Simulation summary

Crystal, Symmetry, System, Theory, Remark, Result
α-Al2O3, R-3c, "F on O's site next to Y on Al's site, charge -1, atom: Al with 1 F at 1.72 Å and 5 O at 1.85 to 1.97 Å, 1.7 Å from the defect", PBEsol ΔSCF on r2SCAN geometries, "such values missed their lab check, which had only other elements", change in aluminum 2p binding energy from its perfect-crystal value -0.40 eV
rhombohedral LaAlO3, -, "pair made of N on the O site and a La-site vacancy, charge +2, atom: Al with 5 O at 1.77 to 1.89 Å, 2.1 Å from the defect", r2SCAN ΔSCF, "such values missed their lab check, which had only other elements", "change in aluminum 2p binding energy from its perfect-crystal value 0.30 eV; initial-state component of the aluminum 2p XPS chemical shift, referenced to the defect-free host 0.31 eV; ΔEB(Al 2p) due to final-state effects (vs. the pristine host) -0.01 eV"
Ti3AlC(001)/m-HfO2(001)/Ti3AlC(001) MIM structure, -, Al atom (bonded to 11 Ti at 2.81 to 2.97 Å; 3.1 Å from the defect's centre; 4.1 Å into the electrode from the electrode's other outer plane) at a Ti vacancy (4.1 Å into the electrode from the electrode's outer plane) in a stack, PBEsol ΔSCF on r2SCAN geometries, atoms' shifts narrowly missed their lab check; one small model of the interface; the stack's own moments are left out; the frozen core made Al's shifts 12% off in test molecules, "Al 2p core-level shift (CLS) referenced to the same atom in the defect-free cell -0.27 eV; Al 2p chemical shift due to initial-state effects, relative to the same atom in the defect-free system -0.23 eV; ΔEB^final(Al 2p), screening term only, vs. the same atom without the defect -0.04 eV"
Al2O3/Al0.25Ga0.75N(0001) interface, -, Al atom (bonded to 3 N at 1.87 to 1.88 Å and 1 S at 2.25 Å; bonded to the added S; 1.7 Å into the Al0.25Ga0.75N from the interface at the N face (000-1) of Al0.25Ga0.75N) at an N dangling bond (backed by three Al) with S in place of the N (charge 0; 0.7 Å into the Al0.25Ga0.75N from the interface at the N face (000-1) of Al0.25Ga0.75N) in a stack, PBEsol ΔSCF on HSE06 geometries, atoms' shifts narrowly missed their lab check; one small model of the interface; the glass has partly ordered; the frozen core made Al's shifts 12% off in test molecules, "Al 2p XPS peak shift towards higher binding energy from the mean peak position inside defect-free Al0.25Ga0.75N 0.09 eV; Al 2p core-level shift in the initial-state approximation, relative to the average for atoms inside the Al0.25Ga0.75N in the absence of the defect 0.10 eV; core-hole screening term in the aluminum 2p photoemission shift from the mean line inside the Al0.25Ga0.75N before the defect is introduced -0.01 eV"
Al2O3 on Si(001), -, Al atom (bonded to 5 O at 1.75 to 1.98 Å; 2.5 Å from the defect's centre; 2.0 Å into the amorphous Al2O3 from the interface) at an O vacancy with added 2 H (charge +2; 1.0 Å into the amorphous Al2O3 from the interface) in a stack, HSE06 ΔSCF, atoms' shifts narrowly missed their lab check; one small model of the interface; includes a wider rearrangement of the stack; the passivant doesn't stay bonded at the defect; the frozen core made Al's shifts 12% off in test molecules, Al 2p binding energy shift relative to the average inside the defect-free amorphous Al2O3 0.19 eV